First-principles data

Calculations on α-YSF [P4/nmm] (at 300 K) with r2SCAN meta-GGA yield a grain-interior phonon thermal conductivity parallel to a at 100 nm grain size of 4.6 W/(m K), a lattice thermal conductivity along the b axis within a single 100 nm grain of 4.6 W/(m K) and a c-axis lattice thermal conductivity of a single 100 nm grain of 3.5 W/(m K).